Simulation summary

crystal & system & method & remark & result \\
\hline
α-quartz SiO2 & Mg–H complex (Mg_Si–H_i), in its lowest form at each charge & DD-r²SCAN & not checked against measurements & transition level above valence band (0/-1) 3.67 eV; pressure coefficient of the transition level's height above the valence band (0/-1) -32 meV/GPa; pressure coefficient of the transition level's depth below the conduction band (0/-1) 161 meV/GPa \\
reaction Ru(EtCp)(dmpd)* → Ru(CH3C(CH2)CHC(CH2)CH2)(EtCp)* + H* on Ru(10-15) precovered with 11.8 H per nm² & 1.69 nm² cell, dmpd: 2,4-dimethylpentadienyl & rev-vdW-DF2 & - & C-H distance in the transition state (breaking bond) 1.57 Å; magnitude of the transition state's imaginary frequency (rigid slab) 741 cm-1; net Bader charge on the adsorbate in the transition state -0.09 e; zero-point correction to the forward barrier -0.17 eV \\
the reaction CH3OH* → CH2OH* + H* on Al-terminated Ni2Al3(10-11) & - & RPBE//rev-vdW-DF2 & not checked against measurements & reaction energy (each species adsorbed separately) -0.39 eV \\
a-ZrF4 & ligand transfer F* + Si(CH3)4 → CH3* + SiF(CH3)3, which hands CH3 to a top Zr atom (originally bonded to 6 F), 1.39 nm² cell & r²SCAN+rVV10 & one site of one small amorphous model & zero-point correction to the activation barrier (from the adsorbed state) -0.02 eV; zero-point correction to the transition-state energy (relative to the separated reactants) -0.01 eV; zero-point correction to the adsorption energy before reaction 0 eV; zero-point correction to the reaction energy (from the separated reactants to the separated products) -0.06 eV \\
reaction Si2Cl6* → 2 SiCl3* on Si-terminated CoSi2(111) precovered with 2.7 Me-amd per nm² & 1.49 nm² cell, Me-amd: N,N'-dimethylacetamidinate & optB88-vdW//rev-vdW-DF2 & the same calculation in rev-vdW-DF2 missed its lab check on clean surfaces' barriers; the layer has a lower arrangement that the search missed; the barrier may be too low, as DFT didn't follow the whole path & activation barrier from the adsorbed reactant 0.63 eV; energy of the transition state relative to the gas-phase reactant -0.17 eV \\
C-type Y2O3 & Ni substitutional on Y (NiY), on the Y site with 6 O neighbours at a mean 2.28 Å, net spin 1 μB at charge -2 and 0 μB at charge -3, in a metastable form at charge -3 & HSE06 & it has rearranged away from the named sites; one charge would lose its carrier to a band & mass-weighted displacement ΔQ between the charge states (-2/-3) 5.35 amu^½ Å; largest displacement of an atom between the charge states (-2/-3) 0.61 Å \\
free-standing TiO2(110) thin film (rutile, P42/mnm, 6 cation layers) & 2×1 cell, bare, doped with 2 N for O and 1 O vacancy per 38 Å² cell, dopants in the second cation layer & LDA on r²SCAN+rVV10 geometries & not checked against measurements & solution energy (taking up NH3 and giving off H2O) 2.863 eV per N; change on doping in the vacuum-level step (face near the dopants minus far face) -0.85 eV \\
fluorinated MgO(111), with 13.1 F per nm² & reaction Mg* + 2 F* + Al(CH3)3(g) → Mg vacancy + MgF(CH3)(g) + AlF(CH3)2(g) at a top Mg atom (originally bonded to 3 O and 3 F), 1.22 nm² cell & RPBE//r²SCAN+rVV10 & r2SCAN+rVV10 missed its lab check on which materials etch & overall reaction energy per atom removed 4.96 eV \\
4H-SiC & Mg–Mg complex (MgSi–MgSi), on the hexagonal site of Si and the quasi-cubic site of Si, net spin 5 μB at charge +1 and 4 μB at charge 0, in a metastable form at charge 0 & HSE06 & the spin is unsure; such barriers missed their lab check, and real ones can be far lower & Marcus capture barrier (hole capture at charge 0) 0.00 eV \\
hafnon (HfSiO4) & N–Si complex (NO–SiHf), charge -2, spin 1/2, about C1 symmetry, nucleus: Si with 1 N at 1.68 Å and 2 O at 1.77 to 1.79 Å, part of the defect and with the most spin & HSE06 & the isotropic part lacks core polarization & principal ²⁹Si hyperfine value (smallest in size) -2031 MHz; principal ²⁹Si hyperfine value (middle in size) -2034 MHz; principal ²⁹Si hyperfine value (largest in size) -2210 MHz \\
GaN(0001) with an Cl to top-Ga ratio of 3:4 & one impact of a neutral 50 eV Ar atom, incident along the normal, aimed at a point 0.1 Å from the highest atom, which is Cl, on a line that passes 0.13 Å from Cl 2.1 Å above the top and 0.40 Å from Ga at the top, slab at 0 K, depths below the host's highest atom, negative above it & r²SCAN molecular dynamics & one trajectory, not a mean & kinetic energy of the projectile (at 42.9 fs) 2.04 eV; kinetic energy of the projectile (at 62.2 fs) 2.00 eV; kinetic energy of the projectile (at 82.4 fs) 1.97 eV; kinetic energy of the projectile (at 103.3 fs) 2.09 eV; kinetic energy of the projectile (at 124.3 fs) 2.21 eV \\
[CH3][N]1[SiH]2[N]([CH3])[C]12[CH3] adsorbed on Ni/Si-terminated NiSi(010) (axes b < a < c) & - & rev-vdW-DF2 & this method missed its lab check; a pose with a barely broken bond is lower; some starts fell apart, so it may be short-lived & adsorption energy (negative if bound) -3.26 eV; formation energy (against CH4(g), NH3(g), SiH4(g) and H2(g)) 2.11 eV \\
Ga2O3 (amorphous) & reaction Ga-O + H2S → Ga-SH + H-O of one molecule with one Ga-O bond, at one 2.01 Å bond picked as typical, with the attacked Ga bonded to 6 O, and the leaving O to 3 Ga at angles of 107° and 131° to the bond & transition-state theory on r²SCAN+rVV10 & not checked against measurements; a learned potential made the glass; other bonds change too; no tunnelling or back reaction & log10 of the prefactor in s⁻¹ (including the zero-point term, 25 °C) 13.5; log10 of the prefactor in s⁻¹ (including the zero-point term, 400 °C) 13.2; log10 of the prefactor in s⁻¹ (including the zero-point term, 900 °C) 13.1 \\
TiN(111)/o-Hf0.5Zr0.5O2/TiN(111) heterostructure with extra O at an areal density of 5.6 nm⁻² & Ti atom (bonded to 3 N at 2.07 to 2.13 Å and 2 O at 2.13 to 2.20 Å; 2.1 Å from the defect's centre; in the electrode's outer plane that the polarization points towards) at an O vacancy (1.5 Å outside the electrode's outer plane that the polarization points towards) in a stack & LAK ΔSCF on r²SCAN geometries & atoms' shifts narrowly missed their lab check; one small model of the interface; the oxide has a head-to-head domain wall; includes a wider rearrangement of the stack; atoms move off their sites & core-level Ti 2p3/2 binding energy (from the Fermi level, calibrated to one measured line) 454.47 eV; core-level Ti 2p binding-energy shift (relative to the mean line inside the electrode without the defect) -0.55 eV \\
fluorinated monoclinic HfO2(-111), with 18.3 F per nm² & one impact of a neutral 25 eV Ar atom, incident at 55° from the normal, on a line that passes 1.85 Å from F 1.2 Å above the top and 0.91 Å from F 0.9 Å above the top, slab at 0 K & PBEsol on r²SCAN geometries & not checked against measurements; one trajectory, not a mean & lasting energy change (of the relaxed slab and whatever left it, at rest, over the untouched slab and the free projectile) 0.57 eV \\
amorphous 1:3:6 indium-gallium-zinc oxide & O atom (bonded to 2 In and 2 Zn; 2.67 Å from the defect) at an O vacancy (charge 0; the missing O was bonded to 3 In and 1 Zn; nearest metals In at 2.0 Å, Zn at 2.4 Å, In at 2.5 Å, In at 2.5 Å and In at 3.0 Å) & LAK on r²SCAN geometries & such values missed their lab check; a learned potential made the glass; it may ionize in a larger cell & quadrupole coupling C_Q of ¹⁷O -1.70 MHz \\